Calculated properties

compound, space group, method, enthalpy of mixing ΔH_mix from the Cm end members WSSe and NbSSe [meV atom⁻¹]
W₃NbS₄Se₄, Cm, PBE+D3(BJ), 1.825